Crystal & Space group & Theory & Remark & Result \\
\hline
Co$_{3}$B$_{2}$ & Pmn2$_{1}$ & r2SCAN meta-GGA & the magnetic order is undecided & maximum local magnetic moment 2.08 μ_B; volume magnetization μ$_{0M}$ 0.57 T; absolute DOS spin polarization at E$_{F}$ 48 %; E(lowest non-FM order) − E(FM) 0.0 meV per magnetic atom \\
RuCrO5 & P2_1, #4 & r2SCAN+rVV10 & - & maximum local magnetic moment 1.12 μ_B; volume magnetization μ$_{0M}$ 0.00 T; E(lowest non-FM order) − E(FM) -84 meV per magnetic atom \\